When orthorhombic ScZr5Al2 [Pbam] is calculated with r2SCAN, the calculated energy gap is 0.00 eV.
When Ba2Pd8As [Amm2] is calculated with r2SCAN, the principal component of the electric field gradient at the barium site is -4.00 ×10²¹ V/m², the ηQ(Ba) is 0.55, the absolute value of eQV_zz/h at the barium nucleus is 22.8 MHz, the highest ν_NQR(Ba) is 12.0 MHz, the principal component of the electric field gradient at the arsenic site is 2.98 ×10²¹ V/m² and the ηQ(As) is 0.93.
We ran r²SCAN+rVV10 on MnTi2Te6 [P-3m1] and found that its formation energy is -0.68 eV per atom.
We ran r2SCAN on hexagonal Zr6CuIn2 [P-62m] and found that its number of electrons in occupied 4d states per Zr atom is 3.0, its EF-referenced center of mass of the occupied Zr 4d partial DOS is -1.29 eV, its number of electrons in occupied 3d states per Cu atom is 9.5, its EF-referenced center of mass of the occupied Cu 3d partial DOS is -3.87 eV, its number of electrons in occupied 5s states per In atom is 1.2 and its EF-referenced center of mass of the occupied In 5s partial DOS is -5.81 eV.